Task: estimate the PBE result for MgFeGe (Pnma).
Answer: magnetic moment per atom 0.00 μ_B/atom

Task: estimate the HSE06 result for Li4CuAlSe4 (I-42m).
Answer: magnetic moment per atom 0.00 μ_B/atom